{"formula": "orthorhombic CsLiBaF₄", "sg": "Cmcm, no. 63", "xc": "DFT-HSE06", "computed energy band gap [eV]": 8.23}
{"formula": "cubic cuprous nitride", "xc": "DFT-HSE06", "computed direct gap Eg^dir [eV]": 1.60, "computed E_gap with SO coupling [eV]": 0.80, "experiment": "band gap 1.75 eV; Cu3N (Pm-3m): smallest direct gap 2.21 eV (film, deposited in pure N2 at 3.5 Pa, Tauc plot)"}